DFT results

With r2SCAN+D3(BJ), we obtain for 1T-SnSe2 in #164 a mean electron mass of 0.33 electron masses. Experiment gives SnSe2 (P-3m1) an electron mass of 2.9 m_e (trigonal, density-of-states).